DFT results

copper atom replacing zirconium in a free-standing 1T-ZrS2 monolayer by hybrid DFT (HSE06) (remark: such sites, shapes and spins missed their lab check) → net magnetic moment from spin at q = 0 1 μ_B, nearest-neighbour Cu–S distance in charge state 0 2.22 Å, Q_B(Cu) at q = 0 0.68 e, net magnetic moment from spin at q = -1 0.0 μ_B, nearest-neighbour Cu–S distance in charge state -1 2.28 Å, Q_B(Cu) at q = -1 0.46 e